When Mo4SeTe7 in Pm (+3% biaxial strain in the (001) plane) is calculated with rev-vdW-DF2, the avg. in-plane stress (+ = tension) is 4.223 GPa. We ran GGA-PBE on MgRuSn₄ in I4/mcm, #140 (+2.4% biaxial strain parallel to (001)) and found that its avg. in-plane stress (+ = tension) is 3.508 GPa. We ran GGA-PBE on CdTe (+2% biaxial strain parallel to (111)) and found that its avg. in-plane stress (+ = tension) is 1.242 GPa. We ran r²SCAN on YSc₂N₃ in C2/m, #12 (biaxially strained by +3% in the (100) plane, cell otherwise fixed) and found that its avg. in-plane stress (+ = tension) is 12.98 GPa. When Fe2CoPd2Ni3 in C2/m (+1.6% biaxial strain in the (010) plane, other dimensions held) is calculated with GGA-PBEsol (remark: doubtful), the avg. in-plane stress (+ = tension) is 7.531 GPa. When GeSiO₄ in P2₁, #4 (biaxially strained by +3% in the (001) plane, cell otherwise fixed) is calculated with LDA, the avg. in-plane stress (+ = tension) is 1.245 GPa. When SrPb₃ in Pm3̄m, #221 (-1% biaxial strain parallel to (001)) is calculated with r²SCAN, the avg. in-plane stress (+ = tension) is -0.514 GPa. We ran GGA-PBEsol on Ge₂Sb₂Te₅ in Cm, #8 (+2% biaxial strain parallel to (001)) and found that its avg. in-plane stress (+ = tension) is 1.898 GPa. We ran GGA-PBEsol on GeSi5N8 in Pm (+2% biaxial strain in the (001) plane, other dimensions held) and found that its avg. in-plane stress (+ = tension) is 10.22 GPa. We ran r2SCAN+rVV10 on Ge2Ga2Te5 in P-3m1 (-1.2% biaxial strain in the (0001) plane) and found that its avg. in-plane stress (+ = tension) is -1.248 GPa. We ran GGA-PBEsol on ZrGe₃Si₂N₈ in C2, #5 (-3% biaxial strain parallel to (001)) and found that its avg. in-plane stress (+ = tension) is -11.69 GPa. We ran GGA-PBEsol on Sn2GeSeTe2 in P-3m1 (+1.6% biaxial strain in the (0001) plane) and found that its avg. in-plane stress (+ = tension) is 0.827 GPa. When monoclinic InGaO₃ in C2/m, #12 (biaxially strained by +3% in the (001) plane, cell otherwise fixed) is calculated with GGA-PBEsol, the avg. in-plane stress (+ = tension) is 8.949 GPa. We ran SCAN on tetragonal PbTiO₃ in P4mm, #99 (-0.5% biaxial strain parallel to (001)) and found that its avg. in-plane stress (+ = tension) is -0.507 GPa. When Hg₂Zn₃SeTe₄ in Imm2, #44 (biaxially strained by +3% in the (001) plane, cell otherwise fixed) is calculated with LDA, the avg. in-plane stress (+ = tension) is 3.059 GPa. When HfZrO₄ in P2₁, #4 (+2.4% biaxial strain parallel to (001)) is calculated with GGA-PBEsol, the avg. in-plane stress (+ = tension) is 10.23 GPa. We ran GGA-PBEsol on ZrCuHg₂ in F4̄3m, #216 (+2% biaxial strain parallel to (001)) (remark: doubtful) and found that its avg. in-plane stress (+ = tension) is 1.481 GPa. When CdSnO3 in R32 (-3% biaxial strain in the (11-20) plane) is calculated with GGA-PBE, the avg. in-plane stress (+ = tension) is -6.222 GPa. When Nb₃MoSe₈ in Pmm2, #25 (biaxially strained by +3% in the (010) plane, cell otherwise fixed) is calculated with rev-vdW-DF2, the avg. in-plane stress (+ = tension) is 5.010 GPa. When IrCu in P6̄m2, #187 (biaxially strained by +2.25% in the (0001) plane, cell otherwise fixed) is calculated with GGA-PBE (remark: doubtful), the avg. in-plane stress (+ = tension) is 11.88 GPa. We ran r²SCAN on Pt₃GeSi in Cmcm, #63 (-3% biaxial strain parallel to (001)) and found that its avg. in-plane stress (+ = tension) is -6.137 GPa. We ran GGA-PBE on delafossite CuInO₂ (-1% biaxial strain parallel to (0001)) (remark: doubtful) and found that its avg. in-plane stress (+ = tension) is -1.780 GPa. When Pd₃PtSe₄S₄ in P1̄, #2 (+1.5% biaxial strain parallel to (001)) is calculated with GGA-PBEsol, the avg. in-plane stress (+ = tension) is 1.835 GPa. When Cd3Hg3Zn2Se8 in Cmm2 (+2.4% biaxial strain in the (001) plane, other dimensions held) is calculated with GGA-PBEsol, the avg. in-plane stress (+ = tension) is 2.448 GPa. When Cu2GaAlO4 in C2/m (-0.5% biaxial strain in the (001) plane) is calculated with GGA-PBE (remark: doubtful), the avg. in-plane stress (+ = tension) is -1.810 GPa. We ran PBE+D3(BJ) on Hf₅S₆Se₄ in Cm, #8 (-3% biaxial strain parallel to (001)) and found that its avg. in-plane stress (+ = tension) is -5.314 GPa. When PdAuSn₈ in C222, #21 (biaxially strained by +2% in the (001) plane, cell otherwise fixed) is calculated with GGA-PBEsol, the avg. in-plane stress (+ = tension) is 2.576 GPa. We ran GGA-PBEsol on 2H-CuAlO₂ in P6₃/mmc, #194 (biaxially strained by +2% in the (0001) plane, cell otherwise fixed) (remark: doubtful) and found that its avg. in-plane stress (+ = tension) is 6.939 GPa. When cubic SrNbO₃ (+1.2% biaxial strain parallel to (001)) is calculated with GGA-PBEsol, the avg. in-plane stress (+ = tension) is 4.446 GPa. We ran GGA-PBEsol on monoclinic HfO2 in P21/c (-2.4% biaxial strain in the (001) plane) and found that its avg. in-plane stress (+ = tension) is -11.00 GPa. We ran GGA-PBEsol on Pb4C3Ge in P-4m2 (-1.5% biaxial strain in the (001) plane) and found that its avg. in-plane stress (+ = tension) is -1.372 GPa. When In₂GeHfO₇ in Cm, #8 (biaxially strained by +3% in the (001) plane, cell otherwise fixed) is calculated with GGA-PBEsol, the avg. in-plane stress (+ = tension) is 8.334 GPa.